Compound  System  Theory  Remark  Result
dried a-SiO2 with strained, exposed Si sites and 1.4 free OH/nm²  reaction PH2(tBu) → PH(tBu)* + H* (opening one of the surface's Si-O bonds; PH2(tBu) = (tert-butyl)phosphine), 1.45 nm² periodic slab model  optB88-vdW//r2SCAN+rVV10  not checked against measurements; one patch of a glass that a learned potential made; the slab has a lower form  reaction energy before product desorption, relative to the separated reactants -0.86 eV
transfer of CH2CHCH2 from adsorbed Mo(CH2CHCH2) to the Mo(111) surface, leaving a Mo adatom  -  RPBE//rev-vdW-DF2  this method puts whole depositions too far uphill  ΔrE for separately adsorbed species 0.40 eV